Ca2CoRh2 in Immm
functional: DFT-r2SCAN
product of resistivity and electron mean free path along the least favourable axis: 109 ×10⁻¹⁶ Ω m²

Cd2ZnS3 in Imm2
functional: DFT-r2SCAN
dE_g/dP: 40.0 meV/GPa
calculated band gap volume deformation potential: -2.63 eV
calculated hydrostatic deformation potential of the lowest direct gap (dE/d ln V): -2.63 eV
bulk modulus: 65.6 GPa